{"compound": "LaAg2Al2", "space_group": "I4/mmm", "system": "(100) surface, 9.0 Å film", "method": "MACE-MPA-0 (machine-learned potential)", "specific surface energy [J m⁻²]": 1.0}
{"compound": "δ-MoN", "space_group": "P6_3mc", "system": "scandium at the molybdenum position (site 1 of 2), substitution level 1/16", "method": "LDA", "density of electronic states g(E) within roughly 0.4 eV on either side of the Fermi level [states/eV per atom]": 0.442}
{"compound": "triclinic lithium thallium manganese bromide Li2TlMnBr6", "space_group": "P-1", "method": "PBEsol+DMFT", "max. long-lived d moment (PM state) [μ_B]": 4.201, "largest instantaneous d-shell magnetic moment [μ_B]": 4.286}
{"compound": "tetragonal barium titanium rhodium phosphide BaTiRhP2", "space_group": "I-4m2", "method": "OFR2", "density of electronic states g(E) within roughly 0.4 eV on either side of the Fermi level [states/eV per atom]": 0.467}
{"compound": "(010)-oriented monoclinic lanthanum molybdenum oxide LaMoO4 surface", "space_group": "C2/c", "system": "17.2 Å thick", "method": "r²SCAN", "avg. NN distance r_NN [Å]": 1.949, "slab thickness d between the centres of the outermost atoms [Å]": 16.55, "minimum nearest-neighbour distance [Å]": 1.740}
{"compound": "monoclinic C2 N2 Pb1 S2", "space_group": "C2/c", "method": "DD-RSH-CAM", "theoretical largest energy gap near the Fermi level [eV]": 4.132, "theoretical energy of the lowest unoccupied state relative to the highest occupied state [eV]": 4.132}
{"compound": "Nb4GaGe", "space_group": "P4/mcc", "system": "(101) surface, 10.0 Å film", "method": "PBEsol", "specific surface energy [J m⁻²]": 2.4}
{"compound": "orthorhombic Ge1 N2 O1 Si1", "space_group": "Pmm2", "system": "sulfur at the nitrogen position (next to 1 Ge and 2 Si), substitution level 1/16", "method": "r²SCAN+D3(BJ)-ATM", "substitution energy [eV]": 2.4}